Computed values

With r2SCAN+rVV10//rev-vdW-DF2, we obtain for *AlH3 → *AlH2 + *H on the Al/Ru-terminated RuAl(110) facet (remark: this method puts whole depositions too far uphill; the slab's lower magnetic state isn't used) a ΔE_r (each adsorbed species calculated separately) of 0.02 eV.

Calculations on the reaction Si-CH3 + HBr → Si-Br + CH4 of one molecule with one Si-CH3 bond in amorphous SiC:H dielectric whose H atomic fraction is 42% (represented by Si40C44H60) (at one 1.89 Å bond picked as typical, with the attacked Si bonded to 3 C and 1 Si, and the leaving C to 3 H and 1 Si at angles of 107°, 107° and 119° to the bond) with PBE0-D3(BJ) on r2SCAN+rVV10 geometries (remark: the same calculation in r2SCAN+rVV10 missed its lab check on reaction energies; the glass is a bond-switching model) yield an overall reaction energy from the separated molecule and glass to the reacted glass and gaseous by-product (negative if exothermic) of -1.28 eV.

Calculations on the dissociation step *Mo(CH2CHCH2)(CO)2 → *Mo(CH2CHCH2)(CO) + *CO on the (111) facet of Mo with RPBE//rev-vdW-DF2 (remark: this method puts whole depositions too far uphill) yield a ΔE_r (each adsorbed species calculated separately) of -0.07 eV.

With optB88-vdW//rev-vdW-DF2, we obtain for the F-transfer step from adsorbed CFO to the Rh(100) surface, CFO* → CO* + F* (remark: not checked against measurements) a ΔE_r (each adsorbed species calculated separately) of -0.83 eV.